{"formula": "Cu₁₁Au₇Si₂", "sg": "C2/m", "xc": "DFT-r2SCAN", "mean atomic volume [Å³/atom]": 13.7}
{"formula": "Ga₂Te₃", "sg": "I4̄2d", "xc": "DFT-HSE06", "theoretical band-gap energy [eV]": 1.23, "experiment": "Ga2Te3 (defect zincblende, F-43m): band gap = 1.35 eV"}
{"formula": "Ta7MoSi16", "sg": "P222", "xc": "DFT-r2SCAN", "mean atomic volume [Å³/atom]": 14.4}
{"formula": "Ta₃MoS₈", "sg": "Pm", "xc": "r2SCAN+rVV10", "theoretical density [g cm⁻³]": 6.37, "energy relative to competing phases [meV/atom]": 44, "crystal binding energy relative to isolated atoms [eV per atom]": 5.75, "total DOS at the Fermi energy [per eV per atom]": 0.19}
{"formula": "Ag₂HgGeSe₂S₂", "sg": "C2", "case": "Hᵢ center", "xc": "the study of a defect (r2SCAN+rVV10, against HSE06's band edges)", "formation energy of the defect with the Fermi level at mid-gap, under growth conditions that favour it [eV]": 0.88}
{"formula": "CsNdTe₂", "sg": "P6₃/mmc", "xc": "vdW-DF-cx", "theoretical density [g cm⁻³]": 5.51, "energy relative to competing phases [meV/atom]": -88}
{"formula": "Ni₃Ga₃Ge₂", "sg": "R3̄m", "case": "(101̄4) face, NM calculation", "xc": "DFT-r2SCAN", "surface energy γ [J/m^2]": 1.14}
{"formula": "ordered Ga₁.₅Al₀.₅Se₃", "sg": "P2/m", "xc": "r2SCAN+rVV10", "ΔHf [eV per atom]": -0.65}
{"formula": "Zn3In3GaAl3SnSbN12", "sg": "P1", "xc": "r2SCAN+rVV10", "mean atomic volume [Å³/atom]": 12.7}
{"formula": "Ca₃N₂", "sg": "P1̄", "xc": "DFT-PBEsol", "bulk modulus B [GPa]": 54}
{"formula": "AgZn₆Al₁₇O₃₂", "sg": "P4̄2m", "xc": "DFT-r2SCAN", "mean atomic volume [Å³/atom]": 9.5}
{"formula": "BaMn(SO₄)₂", "sg": "P321", "xc": "r2SCAN+U", "bulk modulus B [GPa]": 32}
{"formula": "HgZn₂BeTe₄", "sg": "I4̄2m", "xc": "r2SCAN+rVV10", "G [GPa]": 25, "modulus of elasticity [GPa]": 65}
{"formula": "Y3ScO6", "sg": "Ia-3", "xc": "DFT-r2SCAN", "net spin moment [μ_B/atom]": 0.00}
{"formula": "orthorhombic LaRhO₃", "xc": "DFT-r2SCAN", "ΔHf [eV per atom]": -2.40}
{"formula": "Mg₁₀(CN₂)₉BrCl", "sg": "P3m1", "xc": "DFT-HSE06", "theoretical smallest direct gap [eV]": 3.61}
{"formula": "PoO(TeO3)", "sg": "P212121", "xc": "r2SCAN+rVV10", "G [GPa]": 28, "modulus of elasticity [GPa]": 71}
{"formula": "Mg₃WN₄", "sg": "Pnma", "xc": "DFT-r2SCAN", "net spin moment [μ_B/atom]": 0.00}
{"formula": "Zr₃Ru₂Ag₂", "sg": "I4/mmm", "case": "(001) face, slab: large", "xc": "BEEF-vdW, on RPBE's structures", "energy of adsorption Ead of hydrogen at the BEEF-vdW level [eV]": 0.14, "BEEF-vdW adsorption energy of CO [eV]": -0.16, "ΔE_H* − ΔE_CO* (BEEF-vdW) [eV]": 0.30}
{"formula": "Ca(PF₆)₂", "sg": "P4̄m2", "xc": "DFT-HSE06", "theoretical band-gap energy [eV]": 10.34}
{"formula": "Y2Cu5Be2Al3", "sg": "P2/m", "xc": "DFT-r2SCAN", "mean energy for a set of vacant lattice sites [eV]": 1.72}
{"formula": "CuSc₅O₈", "sg": "F4̄3m", "xc": "DFT-HSE06", "theoretical smallest direct gap [eV]": 2.99, "theoretical density [g cm⁻³]": 4.02, "energy relative to competing phases [meV/atom]": 120}
{"formula": "Mn6B5C", "sg": "Amm2", "xc": "DFT-r2SCAN", "G [GPa]": 188, "modulus of elasticity [GPa]": 449}
{"formula": "RbNaSr2Ir6Si6", "sg": "P4mm", "xc": "r2SCAN+rVV10", "mean atomic volume [Å³/atom]": 19.6}